Calculated properties

Q: What does r2SCAN with independent particles and HSE06's gap, where absorption reaches 1 per μm give for HgIn2Se2 (space group P-6m2)?
A: The E(α = 1 μm⁻¹) is 1.37 eV.

Q: What does r2SCAN+U with independent particles and r2SCAN+U's gap, where absorption reaches 1 per μm give for NbMoO4 (space group P2/c) (remark: by direct transitions alone, 0.30 eV above the indirect gap)?
A: The E(α = 1 μm⁻¹) is 2.21 eV.

Task: estimate the r2SCAN with independent particles and HSE06's gap, where absorption reaches 1 per μm result for Ba3ZrSnO6 (space group R-3c).
Answer: E(α = 1 μm⁻¹) 2.23 eV

Task: estimate the r2SCAN+U with independent particles and r2SCAN+U's gap, where absorption reaches 1 per μm result for FeOsO4 (space group I41md) (remark: by direct transitions alone, 0.48 eV above the indirect gap).
Answer: E(α = 1 μm⁻¹) 0.63 eV

Task: estimate the r2SCAN with independent particles and HSE06's gap, where absorption reaches 1 per μm result for Au1 Pt2 Sb4 Y1 Zr2 (space group I-42d, no. 122) (remark: by direct transitions alone, 0.37 eV above the indirect gap).
Answer: E(α = 1 μm⁻¹) 1.10 eV

Q: What does r2SCAN with independent particles and HSE06's gap, where absorption reaches 1 per μm give for Be3Si6H8F6 (space group C2) (remark: 0.52 eV above the gap)?
A: The E(α = 1 μm⁻¹) is 3.75 eV.

Q: What does r2SCAN+D4 with independent particles and HSE06's gap, where absorption reaches 1 per μm give for Ga1 Ge1 Se1 (space group P-3m1, no. 164)?
A: The E(α = 1 μm⁻¹) is 1.05 eV.

Q: What does an independent-particle absorption spectrum (r2SCAN+rVV10, shifted to HSE06's gap) give for CsScP2Se6 (space group P213) (remark: by direct transitions alone, 0.47 eV above the indirect gap)?
A: The E(α = 1 μm⁻¹) is 2.02 eV.

Task: estimate the r2SCAN with independent particles and G0W0's gap, where absorption reaches 1 per μm result for Ca3 Li1 Mg5 P5 S1 (space group P3m1, no. 156) (remark: by direct transitions alone, 1.00 eV above the indirect gap).
Answer: E(α = 1 μm⁻¹) 3.67 eV

Task: estimate the r2SCAN with independent particles and HSE06's gap, where absorption reaches 1 per μm result for Te2 W1 (space group P63/mmc, no. 194) (remark: by direct transitions alone, 0.52 eV above the indirect gap).
Answer: E(α = 1 μm⁻¹) 1.49 eV

Q: What does r2SCAN with independent particles and HSE06's gap, where absorption reaches 1 per μm give for N3 Ta1 Zn2 (space group Imm2, no. 44) (gap: HSE06, wavelength: 589, thickness: 500) (remark: by direct transitions alone, 0.12 eV above the indirect gap)?
A: The E(α = 1 μm⁻¹) is 3.38 eV.

Q: What does r2SCAN with independent particles and HSE06's gap, where absorption reaches 1 per μm give for Ca1 Hf2 O5 (space group P21/c, no. 14) (remark: 0.48 eV above the gap)?
A: The E(α = 1 μm⁻¹) is 5.88 eV.

Task: estimate the r2SCAN+U with independent particles and HSE06's gap, where absorption reaches 1 per μm result for Al1 Cr12 O48 Rh7 (space group R3, no. 146) (gap: HSE06, wavelength: 589, thickness: 30) (remark: by direct transitions alone, 0.04 eV above the indirect gap).
Answer: E(α = 1 μm⁻¹) 2.29 eV

Task: estimate the r2SCAN+rVV10 with independent particles and HSE06's gap, where absorption reaches 1 per μm result for Cd1 Cl3 K1 (space group Pnma, no. 62) (gap: HSE06, wavelength: 589, thickness: 500) (remark: by direct transitions alone, 0.19 eV above the indirect gap).
Answer: E(α = 1 μm⁻¹) 5.26 eV

Q: What does r2SCAN with independent particles and HSEsol's gap, where absorption reaches 1 per μm give for Rh1 Si1 Te1 (space group P21/c, no. 14) (gap: own, wavelength: 2000, thickness: 500) (remark: by direct transitions alone, 0.31 eV above the indirect gap)?
A: The E(α = 1 μm⁻¹) is 1.35 eV.

Q: What does r2SCAN with independent particles and HSE06's gap, where absorption reaches 1 per μm give for Pt4 Sb1 Sn3 Y1 Zr3 (space group P-43m, no. 215) (remark: 0.45 eV above the gap)?
A: The E(α = 1 μm⁻¹) is 1.76 eV.